crystal & functional & remark & result \\
\hline
individual Cl atom on the (100) surface of Cu & transition-state theory on PBEsol with r2SCAN+rVV10's prefactor & the same calculation in r2SCAN+rVV10 missed its lab check on barriers; only a scale, as the barrier is under 3 kT & rate per path of hopping in the easiest direction (250 °C) 6.5e+10 s⁻¹; rate per path of hopping in the easiest direction (400 °C) 1.3e+11 s⁻¹ \\
isolated Mo atom on Ru(0001) precovered with 1/4 monolayer of C & transition-state theory on PBEsol & not checked against measurements; the added element's arrangement is assumed; the prefactor is assumed, and may be tenfold off & rate per path of hopping in the easiest direction (25 °C) 900 s⁻¹; rate per path of hopping in the easiest direction (100 °C) 110000 s⁻¹; rate per path of hopping in the easiest direction (250 °C) 2.7e+07 s⁻¹; rate per path of hopping in the easiest direction (400 °C) 6.2e+08 s⁻¹ \\
lone Cu adatom on the Sb-alloyed Mo(110) surface, with Sb in 25% of top-layer sites & transition-state theory on RPBE with r2SCAN+rVV10's prefactor & not checked against measurements; the added element's arrangement is assumed & rate per path of hopping in the easiest direction (25 °C) 1500 s⁻¹; rate per path of hopping in the easiest direction (100 °C) 110000 s⁻¹; rate per path of hopping in the easiest direction (250 °C) 1.5e+07 s⁻¹; rate per path of hopping in the easiest direction (400 °C) 2.3e+08 s⁻¹ \\
individual Cl atom on the (0001) surface of Co & transition-state theory on r2SCAN+rVV10 with RPBE's prefactor & this method missed its lab check on barriers & rate per path of hopping in the easiest direction (25 °C) 7.6e+08 s⁻¹; rate per path of hopping in the easiest direction (100 °C) 4e+09 s⁻¹; rate per path of hopping in the easiest direction (250 °C) 2.6e+10 s⁻¹; rate per path of hopping in the easiest direction (400 °C) 7.5e+10 s⁻¹ \\
individual Cu atom on the (110) surface of Nb & transition-state theory on r2SCAN+rVV10 & this method missed its lab check on barriers & rate per path of hopping in the easiest direction (25 °C) 5.2e+07 s⁻¹; rate per path of hopping in the easiest direction (100 °C) 3.9e+08 s⁻¹; rate per path of hopping in the easiest direction (250 °C) 3.8e+09 s⁻¹; rate per path of hopping in the easiest direction (400 °C) 1.3e+10 s⁻¹ \\
individual Mo atom on the (100) surface of Rh & transition-state theory on RPBE with r2SCAN+rVV10's prefactor & the same calculation in r2SCAN+rVV10 missed its lab check on barriers & rate per path of hopping in the easiest direction (25 °C) 2.3e-08 s⁻¹; rate per path of hopping in the easiest direction (100 °C) 0.00026 s⁻¹; rate per path of hopping in the easiest direction (250 °C) 11 s⁻¹; rate per path of hopping in the easiest direction (400 °C) 4100 s⁻¹ \\
a single Mo adatom on one layer of pseudomorphic Ta on W(110) & transition-state theory on PBEsol with r2SCAN+rVV10's prefactor & not checked against measurements; the added element's arrangement is assumed & rate per path of hopping in the easiest direction (25 °C) 4000 s⁻¹; rate per path of hopping in the easiest direction (100 °C) 230000 s⁻¹; rate per path of hopping in the easiest direction (250 °C) 2.3e+07 s⁻¹; rate per path of hopping in the easiest direction (400 °C) 2.9e+08 s⁻¹ \\
single H adatom on 1L-MoS$_2$ & transition-state theory on r2SCAN+rVV10 & this method missed its lab check on barriers; a lower route may have been missed & rate per path of hopping in the easiest direction (25 °C) 8.1e+07 s⁻¹; rate per path of hopping in the easiest direction (100 °C) 9.3e+08 s⁻¹; rate per path of hopping in the easiest direction (250 °C) 1.6e+10 s⁻¹; rate per path of hopping in the easiest direction (400 °C) 8e+10 s⁻¹ \\
lone W adatom on the Sn-alloyed Ta(110) surface, with Sn in 25% of top-layer sites & transition-state theory on r2SCAN+rVV10 & not checked against measurements; a lower route may have been missed; the added element's arrangement is assumed & rate per path of hopping in the easiest direction (25 °C) 5.6e-21 s⁻¹; rate per path of hopping in the easiest direction (100 °C) 2.3e-14 s⁻¹; rate per path of hopping in the easiest direction (250 °C) 8.1e-07 s⁻¹; rate per path of hopping in the easiest direction (400 °C) 0.012 s⁻¹ \\
a single Pt adatom on bare tetragonal W2N(001), of the β-Mo2N type & transition-state theory on RPBE with rev-vdW-DF2's prefactor & the same calculation in r2SCAN+rVV10 missed its lab check on barriers; the surface is metastable, as it has a lower form & rate per path of hopping in the easiest direction (25 °C) 2.3e-13 s⁻¹; rate per path of hopping in the easiest direction (100 °C) 2.5e-08 s⁻¹; rate per path of hopping in the easiest direction (250 °C) 0.013 s⁻¹; rate per path of hopping in the easiest direction (400 °C) 20 s⁻¹ \\
Ni on graphene (one adsorbed atom) & transition-state theory on PBEsol with r2SCAN+rVV10's prefactor & the same calculation in r2SCAN+rVV10 missed its lab check on barriers & rate per path of hopping in the easiest direction (25 °C) 2.2e+06 s⁻¹; rate per path of hopping in the easiest direction (100 °C) 4e+07 s⁻¹; rate per path of hopping in the easiest direction (250 °C) 1.1e+09 s⁻¹; rate per path of hopping in the easiest direction (400 °C) 6.7e+09 s⁻¹ \\
a single Mo adatom on bare TaC(100) & transition-state theory on rev-vdW-DF2 with r2SCAN+rVV10's prefactor & the same calculation in r2SCAN+rVV10 missed its lab check on barriers & rate per path of hopping in the easiest direction (25 °C) 2.3e+09 s⁻¹; rate per path of hopping in the easiest direction (100 °C) 8.4e+09 s⁻¹; rate per path of hopping in the easiest direction (250 °C) 3.6e+10 s⁻¹ \\
isolated Mo adatom on clean Ta-terminated θ-TaN(0001) & transition-state theory on RPBE with rev-vdW-DF2's prefactor & the same calculation in r2SCAN+rVV10 missed its lab check on barriers & rate per path of hopping in the easiest direction (25 °C) 4.7e+07 s⁻¹; rate per path of hopping in the easiest direction (100 °C) 4.1e+08 s⁻¹; rate per path of hopping in the easiest direction (250 °C) 4.9e+09 s⁻¹; rate per path of hopping in the easiest direction (400 °C) 1.9e+10 s⁻¹ \\
a single W adatom on Si(111), with one Cl on each top Si atom & transition-state theory on HSE06//r2SCAN+rVV10 with r2SCAN+rVV10's prefactor & the same calculation in r2SCAN+rVV10 missed its lab check on barriers; assumes that the spin changes freely along the path & rate per path of hopping in the easiest direction (25 °C) 5.6e-21 s⁻¹; rate per path of hopping in the easiest direction (100 °C) 2.3e-14 s⁻¹; rate per path of hopping in the easiest direction (250 °C) 8.4e-07 s⁻¹; rate per path of hopping in the easiest direction (400 °C) 0.013 s⁻¹ \\
individual Pt atom on the (111) surface of Ir & transition-state theory on r2SCAN+rVV10 & this method missed its lab check on barriers & rate per path of hopping in the easiest direction (25 °C) 2.3e+07 s⁻¹; rate per path of hopping in the easiest direction (100 °C) 2.2e+08 s⁻¹; rate per path of hopping in the easiest direction (250 °C) 2.8e+09 s⁻¹; rate per path of hopping in the easiest direction (400 °C) 1.2e+10 s⁻¹ \\
single ruthenium adatom on a bare TiC(100) surface & transition-state theory on r2SCAN+rVV10 & this method missed its lab check on barriers & rate per path of hopping in the easiest direction (25 °C) 140000 s⁻¹; rate per path of hopping in the easiest direction (100 °C) 4.7e+06 s⁻¹; rate per path of hopping in the easiest direction (250 °C) 2.6e+08 s⁻¹; rate per path of hopping in the easiest direction (400 °C) 2.4e+09 s⁻¹ \\